Calculated properties

Formula & Space group & Functional & Result \\
\hline
monoclinic Tl$_{2}$Hg$_{2}$CdTe$_{4}$ & C2/c & r2SCAN+rVV10 & volume 32.4 Å³/atom \\
tetragonal LiBeAs & P4/nmm & DFT-HSE06 & calculated band gap 1.56 eV \\